With DFT-PBEsol, we obtain for ordered InP0.8As0.2 (space group Cm) a mean atomic volume of 25.9 Å³/atom.
With DFT-PBE, we obtain for Mn2PCl (space group Cm) a maximum site-projected spin moment of 3.627 μB.
With r²SCAN+rVV10, we obtain for BiNiO2S (space group P4mm) a calculated band-gap energy of 0.00 eV.
Calculations on In6AlBN2P6 (space group Imm2) with DFT-PBE yield a mean atomic volume of 20.9 Å³/atom.
With PBE+D4, we obtain for AlInGa4P4As2 (space group Cm) (+2% biaxial strain in the (100) plane, other dimensions held) a hole eff. mass (directional harmonic avg.) of 0.168 m_e.
With PBE+D3(BJ), we obtain for brucite-type H2CdO2 a min. optical phonon freq. at Γ (imag. as negative) of 231.8 cm⁻¹, a one-third of the trace of the high-frequency dielectric tensor of 3.532, an orientationally averaged refractive index in the long-wavelength limit of 1.879 and a n_e − n_o of -0.206. Experimentally, H2CdO2 (P-3m1) has a refractive index of 1.802 (at 589 nm, middle principal value).
With SevenNet-l3i5 (machine-learned potential), we obtain for Sc3AlO6 (space group R3) a mean atomic volume of 11.1 Å³/atom.
Calculations on Ru11Mo (space group Pmm2) (uniaxial [100] strain of +3%) with GFN1-xTB (tight binding) yield a mean atomic volume of 14.7 Å³/atom.
Calculations on NbAu2 (space group P6/mmm) (at p = 3 GPa) with LDA+U yield a density of states N(E) averaged over approximately E_F ± 0.2 eV of 0.298 states/eV per atom.
Calculations on CuRh2N2Cl2 (space group R3m) with PET-OMAD-S (machine-learned potential) yield an elastic stiffness coefficient c44 of 20.54 GPa, a Poisson's ratio ν_H in the Hill approximation of 0.369, a polycrystalline longitudinal sound velocity of 5.119 km s⁻¹, a v_t (polycrystal) of 2.334 km s⁻¹ and a Debye temperature from elastic wave velocities of 327.0 K.
Calculations on L21 AuCuZn2 (uniaxial [111] strain of -1%) with DFT-PBE (remark: doubtful) yield an average transverse strain of 0.367 %.
With DFT-r2SCAN, we obtain for MgZn2O3 (space group P63mc) a mean atomic volume of 11.8 Å³/atom.